DFT results

Formula	System	Functional	Remark	ΔBE(Zn 2p3/2) vs. the substrate peak [eV]
hydroxylated wurtzite ZnO(0001), with 5.6 bridging OH per nm²	surface Zn atom (bonded to 3 O, and to O of the adsorbate; 1.3 Å below the adsorbate-free surface's top heavy atom) beside intact adsorbed CO, coverage 0.92 per nm²	HSE06 ΔSCF on r2SCAN+rVV10 geometries	the slab has an unscreened polarization field; the slab's own field lowers the top's lines by roughly 0.2 eV against the substrate's; a bond of the surface opens	0.39